Calculated properties

[ωB97M-V/SMD//B3LYP-D4] the aqueous cleavage of the Si-O bond of SiF3-OGa(OH)2(H2O) (a cluster model of a silicate of Ga) by HF2⁻, 3 further explicit waters, etchant at 1 mol/L, associative path (remark: this method missed its lab check; includes the metal's uptake of water; the metal may hold too few waters; forms with a further bridge, which can be much lower, were left out): G(INT4, adduct) − G(separated reactants) at 25 °C = -23.0 kJ/mol, free-energy difference at 25 °C (fifth transition state, with Si–O cleavage, minus separated reactants) = -18.4 kJ/mol, product-complex free energy at 25 °C, referenced to the free reactants = -21.1 kJ/mol
[LC-ωPBE-D3(BJ)/SMD//B3LYP-D4] HF-induced splitting of the Si–N bond in a water-solvated silicon nitride cluster (Si(NHSiH3)2(NH2)-NHSiH3), associative pathway, 3 additional explicit waters, etchant concentration 1 mol/L (remark: this method missed its lab check): G(INT4, adduct) − G(separated reactants) at 25 °C = -7.7 kJ/mol, free energy of the Si–N bond-breaking transition state TS4 relative to the isolated reactants at 25 °C = 3.1 kJ/mol